DFT results

1. Ni6Ti4ScMg (space group I4/mmm): mBEEF density of states N(E) averaged over approximately EF ± 0.4 eV 0.894 states/eV per atom
2. AlAg3CuTi (space group Amm2): WC density of states N(E) averaged over approximately EF ± 0.2 eV 0.369 states/eV per atom